Compound; Symmetry; Theory; Formation enthalpy [eV atom⁻¹]; experiment
calcium molybdenum oxide CaMoO₃; I4/mcm; DFT (PBEsol); -2.47; CaMoO3 (Pnma): formation enthalpy -296 kcal/mol (298 K)